Calculated properties

A neutral oxygen vacancy defect (Vac(O)) (3-fold site) in Ca2FeIrO6 [C2/m] (40-atom cell, from the pure elements) was studied in r²SCAN+rVV10 (remark: not the ground state; doubtful), where its formation energy equals 3.40 eV.
Within HSE06+D3(BJ), a neutral Te-on-Sn antisite (next to 5 Se and 1 Te) in Sn2Se3Te [Pm] (24-atom cell, from the pure elements) (remark: doubtful: it includes the strain energy of another functional's geometry) is found to have a formation energy of 1.24 eV.
Within MACE-MPA-0 (machine-learned potential), neutral tin on the sulfur site (Sn(S)) (next to 3 Pb and 2 Sn) in Pb3SnS4 [Amm2] (24-atom cell, from the pure elements) (remark: doubtful: it includes the strain energy of another functional's geometry) is found to have a formation energy of 2.08 eV.
Neutral palladium on the chromium site (Pd(Cr)) in CrPd9Cu2 [P4/mmm] (48-atom cell, from the pure elements) was studied in r²SCAN (remark: not the ground state), where its formation energy equals 0.49 eV.
Within r²SCAN+rVV10, a neutral Rb interstitial in Cs2RbFeF6 [Fm-3m] (30-atom cell, from the pure elements) (remark: doubtful: it includes the strain energy of another functional's geometry) is found to have a formation energy of 1.06 eV.
A neutral gold vacancy defect (Vac(Au)) (next to 1 In and 8 Mg) in Mg3Au2In [Pmc2_1] (24-atom cell, from the pure elements) was studied in HSE06 (remark: doubtful: it includes the strain energy of another functional's geometry), where its formation energy equals 1.65 eV.
A neutral aluminum vacancy defect (Vac(Al)) (site 5 of 6) in Al6PAs3Sb2 [P3m1] (48-atom cell, from the pure elements) was studied in HSE06 (remark: doubtful: it includes the strain energy of another functional's geometry), where its formation energy equals 4.01 eV.
A neutral fluorine interstitial (F(i)) in Ba2ZrTiO6 [Fm-3m] (30-atom cell, from the pure elements) was studied in SOGGA (remark: doubtful: it includes the strain energy of another functional's geometry), where its formation energy equals 0.25 eV.
Within LDA, a neutral Ga vacancy (next to 3 As and 1 P) in Ga3AlPAs3 [P3m1] (32-atom cell, from the pure elements) (remark: doubtful) is found to have a formation energy of 3.37 eV.
A neutral niobium vacancy defect (Va(Nb)) (14-fold site) in Nb3VRu4 [P4/mmm] (32-atom cell, from the pure elements) was studied in PET-OMat-S (machine-learned potential), where its formation energy equals 1.86 eV.
A neutral tellurium vacancy defect (Vac(Te)) (site 1 of 2) in Sc6Te3SeS2 [C2/m] (36-atom cell, from the pure elements) was studied in HSE06 (remark: doubtful: it includes the strain energy of another functional's geometry), where its formation energy equals 3.55 eV.
Within vdW-DF-cx, a neutral Pb vacancy (next to 6 S) in Pb7S6Se [R-3] (28-atom cell, from the pure elements) (remark: doubtful: it includes the strain energy of another functional's geometry) is found to have a formation energy of 2.27 eV.
Within PBEsol, a neutral gallium vacancy defect (Vac(Ga)) (site 3 of 4) in InGa7P8 [Amm2] (32-atom cell, from the pure elements) is found to have a formation energy of 4.23 eV.
Within LDA, a neutral Al vacancy in Sc2Ga2Al [P4/mbm] (30-atom cell, from the pure elements) (remark: doubtful: it includes the strain energy of another functional's geometry) is found to have a formation energy of 2.26 eV.
A neutral native bismuth interstitial (Bi(i)) in Ti6Bi2N [P-3m1] (27-atom cell, from the pure elements) was studied in r²SCAN+D3(BJ), where its formation energy equals 5.24 eV.
Within HSE06, a neutral Sb-on-In antisite (site 3 of 4) in In3As2Sb [Pmm2] (24-atom cell, from the pure elements) (remark: doubtful: it includes the strain energy of another functional's geometry) is found to have a formation energy of 1.88 eV.
Neutral ruthenium on the iodine site (Ru(I)) (site 2 of 5) in Y6RuI10 [P-1] (34-atom cell, from the pure elements) was studied in r²SCAN+D3(BJ), where its formation energy equals 4.92 eV.
A neutral indium vacancy defect (Vac(In)) (site 4 of 5) in In5Ga2As2Sb5 [R3m] (42-atom cell, from the pure elements) was studied in r²SCAN+SOC (remark: doubtful: it includes the strain energy of another functional's geometry), where its formation energy equals 2.44 eV.
A neutral Mo-on-Ta antisite (site 2 of 2) in Ta4Mo3 [R-3m] (28-atom cell, Mo-rich) was studied in PET-MAD-S 1.6 (machine-learned potential), where its formation energy equals 0.13 eV.
Within SOGGA, a neutral tantalum vacancy defect (Vac(Ta)) in TaRhCoZn [I-4m2] (32-atom cell, from the pure elements) (remark: doubtful: it includes the strain energy of another functional's geometry) is found to have a formation energy of 3.74 eV.
Neutral cadmium on the mercury site (Cd(Hg)) in CdHgZn2Te4 [Amm2] (32-atom cell, from the pure elements) was studied in AM05 (remark: doubtful: it includes the strain energy of another functional's geometry), where its formation energy equals -0.17 eV.
Within SCAN+rVV10, neutral silicon on the copper site (Si(Cu)) in BaCuSi [P2_13] (24-atom cell, from the pure elements) (remark: doubtful: it includes the strain energy of another functional's geometry) is found to have a formation energy of -0.14 eV.
A neutral magnesium vacancy defect (Vac(Mg)) (site 2 of 3) in Mg3Cd5Te8 [Pm] (32-atom cell, from the pure elements) was studied in PBEsol, where its formation energy equals 3.51 eV.
A neutral gallium vacancy defect (Vac(Ga)) (site 2 of 2) in MnRh4NiGa2 [P4/mmm] (32-atom cell, from the pure elements) was studied in PET-OMat-S (machine-learned potential), where its formation energy equals 3.40 eV.
A neutral lithium interstitial (Li(i)) in Cd2HgZn3S6 [P3m1] (36-atom cell, from the pure elements) was studied in r²SCAN+D4 (remark: doubtful), where its formation energy equals 0.02 eV.
Within SevenNet-0 (machine-learned potential), neutral zinc on the cadmium site (Zn(Cd)) in CdZn3O4 [R-3m] (32-atom cell, from the pure elements) is found to have a formation energy of -0.51 eV.
A neutral native silver interstitial (Ag(i)) in Ag2CdSnS4 [Pm] (32-atom cell, from the pure elements) was studied in SCAN+rVV10 (remark: doubtful: it includes the strain energy of another functional's geometry), where its formation energy equals 0.60 eV.
Neutral strontium on the magnesium site (Sr(Mg)) (next to 8 Mg, 2 Sr and 2 Zn) in SrMg4Zn [Pmma] (24-atom cell, from the pure elements) was studied in PBEsol+SOC (remark: doubtful: it includes the strain energy of another functional's geometry), where its formation energy equals 0.49 eV.
A neutral rhodium vacancy defect (Vac(Rh)) in Ag2RhCl6 [R-3] (36-atom cell, from the pure elements) was studied in LDA (remark: doubtful: it includes the strain energy of another functional's geometry), where its formation energy equals 3.09 eV.
Within r²SCAN+SOC, a neutral yttrium vacancy defect (Vac(Y)) in LaY2In6 [P6/mmm] (27-atom cell, from the pure elements) (remark: doubtful: it includes the strain energy of another functional's geometry) is found to have a formation energy of 2.36 eV.
A neutral cadmium vacancy defect (Vac(Cd)) in TlCdF2Cl [P4mm] (30-atom cell, from the pure elements) was studied in PET-OMat-S (machine-learned potential) (remark: doubtful: it includes the strain energy of another functional's geometry), where its formation energy equals 3.42 eV.
Within r²SCAN+rVV10, a neutral nickel vacancy defect (Vac(Ni)) in Y2IrNi [Fm-3m] (32-atom cell, from the pure elements) is found to have a formation energy of 0.10 eV.